First-principles data

Within RPBE ΔSCF on r2SCAN+rVV10 geometries, a surface Ru atom (bonded to 9 Ru, and to Ti of the adsorbate; level with the adsorbate-free surface's top heavy atom; one of 2 alike) beside the adsorbed product of the step TiCl3* → TiCl2* + Cl* (earlier: TiCl4 dissociates at its bond to Cl) on clean (0001) surface of ruthenium (coverage 0.99 × 10¹⁴ cm⁻²) (remark: its lab check passed, but had no case like this; the product may have lower forms) is found to have a Ru 3d5/2 core-electron binding energy (CEBE) from E_F on a scale anchored to one measured line of 279.62 eV and a ruthenium 3d5/2 core-electron binding energy shift (ΔCEBE) from the same level in the substrate of -0.38 eV.